Simulation summary

## InGaZnO$_{4}$ in the amorphous phase, Ga atom (bonded to 5 O; 2.86 Å from the defect) at interstitial H (charge +1; as a hydroxyl; nearest metals Zn at 2.2 Å, In at 2.6 Å, Ga at 2.7 Å, In at 2.8 Å and Ga at 2.9 Å)
LAK on r2SCAN geometries results
remark: such values missed their lab check; a learned potential made the glass
C_Q(⁷¹Ga): -11.7 MHz